formula  symmetry  theory  calculated Eg [eV]
Au2AgSb  #123  HSE  0.0